{"formula": "CuAu-I Ga₀.₅Al₀.₅As", "xc": "HSE06 with spin-orbit coupling where it matters, at 300 K", "density-of-states mass of the holes in HSE06 [mₑ]": 0.60}
{"formula": "NaAlS₂", "sg": "I4̄2d, no. 122", "xc": "HSE06 with spin-orbit coupling where it matters, at 300 K", "density-of-states mass of the holes in HSE06 [mₑ]": 1.55}
{"formula": "zinc-blende GaAs", "sg": "F-43m", "xc": "HSE06 with spin-orbit coupling where it matters, at 300 K", "density-of-states mass of the holes in HSE06 [mₑ]": 0.60}
{"formula": "CuHg₂InSe₄", "sg": "Cm, no. 8", "xc": "HSE06 with spin-orbit coupling where it matters, at 300 K", "density-of-states mass of the holes in HSE06 [mₑ]": 0.55}
{"formula": "Ca₄HfN₄", "sg": "P1̄, no. 2", "xc": "hybrid DFT (HSE06)", "density-of-states mass of the holes in HSE06 [mₑ]": 2.92, "complexity factor of the holes in HSE06": 1.2, "hole mass in HSE06, in the lightest direction [mₑ]": 1.45, "hole mass in HSE06, in the heaviest direction [mₑ]": 8.75, "least vertical distance from the holes' band to the next, near its edge, in HSE06 [eV]": 0.10, "assured complexity factor of the holes in HSE06": 1.2}
{"formula": "orthorhombic distrontium silicide", "sg": "Pnma, no. 62", "case": "carriers: holes", "xc": "HSE06 with spin-orbit coupling where it matters, at 300 K", "density-of-states mass of the holes in HSE06 [mₑ]": 1.56}
{"formula": "Pb2HfZrO6", "sg": "Cm", "xc": "HSE06 with spin-orbit coupling where it matters, at 300 K", "density-of-states mass of the holes in HSE06 [mₑ]": 0.67}
{"formula": "LaCuOTe (lanthanum copper oxytelluride)", "sg": "P4/nmm, no. 129", "xc": "HSE06 with spin-orbit coupling where it matters, at 300 K", "density-of-states mass of the holes in HSE06 [mₑ]": 0.54, "density-of-states mass of the electrons in HSE06 [mₑ]": 0.49}
{"formula": "Ag₂TeO₃ (silver tellurite)", "sg": "P2₁/c, no. 14", "xc": "HSE06 with spin-orbit coupling where it matters, at 300 K", "density-of-states mass of the holes in HSE06 [mₑ]": 2.77}
{"formula": "sanmartinite (zinc tungstate)", "xc": "HSE06 with spin-orbit coupling where it matters, at 300 K", "density-of-states mass of the holes in HSE06 [mₑ]": 6.74}
{"formula": "Na₂AuAs", "sg": "Cmcm, no. 63", "case": "carriers: holes", "xc": "HSE06 with spin-orbit coupling where it matters, at 300 K", "density-of-states mass of the holes in HSE06 [mₑ]": 1.48}
{"formula": "AgZn2InS4", "sg": "I-4", "xc": "HSE06 with spin-orbit coupling where it matters, at 300 K", "density-of-states mass of the holes in HSE06 [mₑ]": 1.76}
{"formula": "Sn₃S₄", "sg": "C2/m, no. 12", "xc": "HSE06 with spin-orbit coupling where it matters, at 300 K", "density-of-states mass of the holes in HSE06 [mₑ]": 0.54, "density-of-states mass of the electrons in HSE06 [mₑ]": 0.34}
{"formula": "GeS₂ (germanium disulfide)", "sg": "I4̄2d, no. 122", "xc": "HSE06 with spin-orbit coupling where it matters, at 300 K", "density-of-states mass of the holes in HSE06 [mₑ]": 0.98}
{"formula": "Mg₂GeO₄ (magnesium orthogermanate)", "sg": "Fd3̄m, no. 227", "xc": "HSE06 with spin-orbit coupling where it matters, at 300 K", "density-of-states mass of the holes in HSE06 [mₑ]": 5.45}
{"formula": "HfS₃ (hafnium trisulfide)", "sg": "P2₁/m, no. 11", "xc": "hybrid DFT (HSE06)", "density-of-states mass of the holes in HSE06 [mₑ]": 1.99, "complexity factor of the holes in HSE06": 3.5, "hole mass in HSE06, in the lightest direction [mₑ]": 0.38, "hole mass in HSE06, in the heaviest direction [mₑ]": 4.40, "least vertical distance from the holes' band to the next, near its edge, in HSE06 [eV]": 0.08, "assured complexity factor of the holes in HSE06": 3.5}